First-principles data

formula; symmetry; system; theory; remark; result; measured
C27H22N2O; P-1, No. 2; under 1 GPa pressure; rVV10; -; hole conductivity effective mass (directional harmonic mean) 2.330 m0; -
Pb3Mg2S4Se; R3m, No. 160; -; SCAN; -; hole conductivity effective mass (directional harmonic mean) 0.227 m0; -
Te2O2SeS; Pm, No. 6; under biaxial strain of +2% in the (001) plane; rev-vdW-DF2; doubtful: it relaxed to a cell whose proportions differ from the given one's by over 8%; "hole conductivity effective mass (directional harmonic mean) 0.535 m0; median energy of optical transitions 3.102 eV; ΔE vs. the undeformed cell 3.621 meV/atom; average of the two in-plane principal stresses (tension taken as positive) 1.565 GPa"; -
Rb4NaH5; R-3m, No. 166; -; vdW-DF2; doubtful; hole conductivity effective mass (directional harmonic mean) 1.682 m0; -
CsNaPo; P4/nmm, No. 129; -; mBEEF; -; "hole conductivity effective mass (directional harmonic mean) 0.936 m0; median energy of optical transitions 4.746 eV"; -
wurtzite ZnTe; -; uniaxial [11-20] strain of +2%; DFT (r2SCAN); -; "hole conductivity effective mass (directional harmonic mean) 0.291 m0; ΔE vs. the undeformed cell 2.277 meV/atom; uniaxial stress (tension positive) 1.316 GPa"; unstrained ZnTe (zinc blende, F-43m): hole mass 0.6 m_e (single value)
C6H12Te2; P-1, No. 2; -; rVV10; -; hole conductivity effective mass (directional harmonic mean) 2.923 m0; -
CsLiZrF6; P312, No. 149; under biaxial strain of +3% in the (0001) plane; DFT-PBEsol; -; "hole conductivity effective mass (directional harmonic mean) 2.802 m0; ΔE vs. the undeformed cell 4.640 meV/atom; average of the two in-plane principal stresses (tension taken as positive) 1.300 GPa"; -
WO3; Pbcn; +1.2% uniaxial strain along [001]; hybrid DFT (HSE06); doubtful; hole conductivity effective mass (directional harmonic mean) 1.575 m0; -
SnSi4O9; C2, No. 5; under 4.5 GPa pressure; r2SCAN+rVV10; -; hole conductivity effective mass (directional harmonic mean) 2.505 m0; -
KPbCoH6; Cm; -; MGGAC; doubtful; hole conductivity effective mass (directional harmonic mean) 1.927 m0; -
HoSb2O4I; P4/mmm, No. 123; -; mBEEF; -; "hole conductivity effective mass (directional harmonic mean) 0.823 m0; maximum local spin moment 3.825 μB"; -
PbCO3; Pmmn, No. 59; -; DFT (LDA); doubtful; hole conductivity effective mass (directional harmonic mean) 2.617 m0; -
C38H22; P21/c, No. 14; under 2 GPa pressure; DFT (r2SCAN); -; hole conductivity effective mass (directional harmonic mean) 2.359 m0; -
C8H10BrNO; P-1; -; rVV10; doubtful; hole conductivity effective mass (directional harmonic mean) 6.004 m0; -
HgMg4S5; I-4, No. 82; uniaxial [110] strain of +4.5%; DFT-PBEsol; -; "hole conductivity effective mass (directional harmonic mean) 0.628 m0; ΔE vs. the undeformed cell 5.706 meV/atom; uniaxial stress (tension positive) 1.848 GPa"; -